| crystal | symmetry | theory | remark | magnetic moment [μ_B/atom] |
|---|---|---|---|---|
| WCoIr | Imm2 | HISS | doubtful: it relaxed to a cell whose proportions differ from the given one's by over 8% | 0.63 |